DFT results

| crystal | system | functional | remark | E<sub>ads</sub> − E<sub>ads</sub>(clean surface), positive if weaker [eV] |
|---|---|---|---|---|
| CH<sub>3</sub>CHOH* on Mo(110) at an acac precoverage of 2.3 nm⁻² | 1.75 nm² cell, acac: acetylacetonate | RPBE//rev-vdW-DF2 | the same calculation in rev-vdW-DF2 missed its lab check on clean surfaces; the layer has a lower arrangement that the search missed; the clean surface's cell may differ in width | 0.86 |
| Rh(EtCp)(chd) adsorbed on Rh(111) precovered with 5.7 NH per nm² | 1.57 nm² cell, chd: 1,3-cyclohexadiene | r2SCAN+rVV10//rev-vdW-DF2 | the same calculation in rev-vdW-DF2 missed its lab check on clean surfaces; the slab's lower magnetic state isn't used; it binds differently on the clean surface | 0.67 |
| single N atom on the Ir(111) surface bearing 1.9 CH3C5H4 per nm² | surface cell area 1.61 nm² | optB88-vdW//rev-vdW-DF2 | the same calculation in rev-vdW-DF2 missed its lab check on clean surfaces; the clean surface's cell may differ in width | 0.06 |
| HI* on CH<sub>2</sub>CHCHCH<sub>2</sub>-precovered Ru(0001), 2.0 CH<sub>2</sub>CHCHCH<sub>2</sub> nm⁻² | surface cell area 1.02 nm² | RPBE//rev-vdW-DF2 | the same calculation in rev-vdW-DF2 missed its lab check on clean surfaces; an adsorbed state may be short-lived | 0.23 |